formula; symmetry; case; method; remark; average change in bond distances from the unrelaxed bulk cut to the optimized geometry [%]; maximum wire width measured from nucleus to nucleus [angstrom]
hexagonal TaN; P-6m2; free-standing [0001] NW (diameter 0.44 nm), 4 atoms per repeat, as Ta2N2; r²SCAN; magnetic here, unlike the bulk, perhaps spuriously; -7.9; 3.7